{"formula": "α-Al2O3", "case": "Sc incorporated on the Al sublattice, charge-neutral", "xc": "HSE06", "Sc-O bond length (3 nearest O atoms) [Å]": 1.97, "stretching force constant between scandium and each of its 3 nearest oxygen atoms [eV/Å²]": 11.2, "scandium–oxygen separation for the 4th to 6th closest neighbouring oxygen atoms [Å]": 2.12, "Sc–O stretching force constant for the 4th to 6th nearest O atoms [eV/Å²]": 3.9}